DFT results

Calculations on transfer of the cyclo-CH₂CH₂CHCHCH₂CHCHCH ligand from the Cu adatom of Cu(cyclo-CH₂CH₂CHCHCH₂CHCHCH)* to the Cu(111) surface with harmonic transition-state theory on optB88-vdW//rev-vdW-DF2 (remark: the same calculation in rev-vdW-DF2 missed its lab check on barriers; DFT didn't follow the whole path) yield a log10 k_f(200 °C) in s⁻¹ of 4.4, a log10 k_f(300 °C) in s⁻¹ of 5.7, a log10 k_f(400 °C) in s⁻¹ of 6.6 and a log10(k_rev/s⁻¹) at 300 °C, per site at unit coverages of 9.2. Calculations on Co(cyclo[C(CHCH3)CHCHCHCH])(EtCp) adsorbed on Co(0001) with RPBE//rev-vdW-DF2 (remark: the same calculation in rev-vdW-DF2 missed its lab check) yield a formation energy w.r.t. Co(s) + CH₄(g) + H₂(g) of 18.26 eV. With r2SCAN, we obtain for Au substituting for W at the unstable stacking fault for 1/2[111̄] slip on (112) in tungsten (Im3̄m) a Bader charge on Au at the site closest to the fault plane of -1.07 e, a d_NN(Au), site closest to fault plane of 2.726 Å, a Bader charge on Au in the bulk-like region far from the fault of -1.07 e, a d_NN(Au) far from the fault of 2.792 Å and a ΔV_rel at a site remote from the fault plane of 1.4 Å3. With rev-vdW-DF2, we obtain for a 4-layer stack of InSe in AbbA BccB CaaC AbbA stacking (sites lettered from the bottom, anions in capitals, doped by two symmetric gates, carriers at 300 K, atoms held fixed) (remark: not checked against measurements; rough if the carriers fill a light pocket) a Fermi level (VBM set to zero) when doped with 3×10¹³ holes per square centimetre of 7 meV, a Fermi level (VBM set to zero) when doped with 1×10¹³ holes per square centimetre of 45 meV, a Fermi level (VBM set to zero) when doped with 0.3×10¹³ holes per square centimetre of 78 meV, an E_F − E_CBM at an electron doping of 0.3×10¹³ cm⁻² of 71 meV, an E_F − E_CBM at an electron doping of 1×10¹³ cm⁻² of 152 meV and an E_F − E_CBM at an electron doping of 3×10¹³ cm⁻² of 404 meV. With r2SCAN+rVV10, we obtain for a carbon interstitial (Cᵢ) in monoclinic arsenic triselenide (P2₁/c) (remark: the spin is unsure; a lower state may be missing) a N_unpaired (q = +2) of 0.0, a N_unpaired (q = 0) of 0.0, a N_unpaired (q = -1) of 1, a N_unpaired (q = -2) of 0.0 and a local magnetic moment on the C atom in charge state -1, within its PAW sphere of 0.22 μB. With DD-r2SCAN, we obtain for a technetium-for-silicon substitution (TcSi) in alpha-quartz silica (in its lowest form at each charge) (remark: the spin is unsure; not checked against measurements) a (0/-1) CTL above the VBM of 6.05 eV, a pressure coefficient of the (0/-1) charge transition level with respect to the valence band edge of 135 meV/GPa and a shift per unit pressure of the (0/-1) trap depth measured from the conduction band edge, E_C − E_T of -6 meV/GPa. With LAK on r2SCAN geometries, we obtain for an O atom (bonded to 3 In and 1 Ga at 1.97 to 2.34 Å) in amorphous InGaZnO4 of low density (5.53 g/cm³) (defect-free, quenched sample 5) (remark: such values missed their lab check; a learned potential made the glass) a ¹⁷O QCC (C_Q) of 1.98 MHz. Calculations on a Zn atom (neighbours O at 1.90, 1.94 and 2.11 Å; nearest metal Ga at 2.61 Å; 5.11 Å from the defect) at an O vacancy holding one H (charge 0; as H on metal; the missing O was bonded to 1 Ga and 2 Zn; nearest metals Zn at 1.4 Å, Zn at 2.0 Å, Ga at 2.6 Å, Ga at 3.2 Å and Zn at 3.5 Å) in a-GaZnO (Ga:Zn = 1:2) with HSE06 on r2SCAN geometries (remark: not checked against measurements; a learned potential made the glass; the isotropic part lacks core polarization; this form is never the stable one in HSE06) yield a contact hyperfine coupling to the Zn-67 nucleus of 231 MHz, a zinc-67 principal hyperfine parameter A of smallest magnitude of 216 MHz, a ⁶⁷Zn hyperfine coupling A_yy (intermediate-magnitude principal value) of 222 MHz and a largest-magnitude principal value of the ⁶⁷Zn hyperfine tensor of 255 MHz. With LDA on r2SCAN+rVV10 geometries, we obtain for substitutional Zr on the Nb site at the 180° (112̄0) domain wall of LiNbO₃ (R3c) (the Y wall, charge -1, defect at (0.5, 0.5, 0.5) of the non-polar parent's rhombohedral cell, one defect per 82 Å² of wall) (remark: not checked against measurements) an energy barrier for moving the defect-free domain wall over the same wall area of 0.141 eV. Calculations on MoO2Br2 adsorbed on bare (111) face of platinum (1.07 nm² cell) with r2SCAN+rVV10 (remark: its electronic state is in doubt; the adsorbed molecule has a nearly broken bond) yield a change in the surface-normal dipole moment per cell on adsorption, positive if its positive end is on the vacuum side of -0.01 e Å, a work-function shift on adsorption of 0.03 eV, a zero-point energy (ZPE) contribution to the adsorption energy of 0.00 eV and a harmonic-limit adsorption entropy at 250 °C, 1 bar of -186 J/(mol K). With a collision-limit estimate on r2SCAN-D4//PBE0-D3(BJ), we obtain for the gas-phase reaction MoCl(NH2)4 → Mo(NH2)4 + Cl (remark: not checked against measurements) an upper-limit estimate of log10(k_∞ / s⁻¹) at T = 200 °C of -25.0, an upper-limit estimate of log10(k_∞ / s⁻¹) at T = 300 °C of -18.0 and an upper-limit estimate of log10(k_∞ / s⁻¹) at T = 400 °C of -13.0. Calculations on the gas-phase dissociative electron attachment e⁻ + n-C3F7OCF=CF2 → n-C3F7 + CF2CFO⁻ (parent molecule: perfluoro(propyl vinyl ether)) with B2GP-PLYP-D3(BJ)//ωB97X-D3(BJ) (remark: not checked against measurements) yield a thermochemical threshold E_th(0 K) of -0.02 eV.